Calculations on the reaction Si2H6(g) → Si2H5* + H* (dissociative adsorption) at the two atoms of one dimer (bare Ge and bare Ge) on clean strained-Ge (001) surface (2×1, −1.5% in-plane strain) (surface cell area 2.48 nm²) with rev-vdW-DF2//r²SCAN+rVV10 (remark: not checked against measurements) yield a binding energy before reaction (negative if bound) of -0.41 eV and a reaction energy with the separated reactants as the zero of energy, to the product of -1.36 eV.
With rev-vdW-DF2, we obtain for an ordered monolayer of the thiol C6H5F9S (R-SH → RS* + H*, R = 1H,1H,2H,2H-perfluorohexyl, H* on a surface anion) on bare (0001) surface of α-Al2O3 (2.04 molecules/nm², 2 per cell) (remark: not checked against measurements) a ΔE_rxn per molecule (vs uncoated surface + gas, negative if favourable) of -2.31 eV and a grafting energy per unit area from the vapour onto the ungrafted surface (negative = favourable) of -4.7 eV/nm².